First-principles data

- the gas-phase protolysis Co(CH2CHCH2)(CO)3 + CH3OH → Co(CH3O)(CO)3 + CH3CHCH2: ωB97X-D3(BJ) length of the new cobalt–oxygen bond in the first reaction product 1.79 Å, Co–O Mayer bond order in the first product (new bond) 0.85, Hirshfeld partial charge on the Co atom of the first product 0.11 e, interatomic distance R(H-C) of the newly created bond in the second product 1.10 Å, MBO of the newly formed H–C bond in product 2 0.96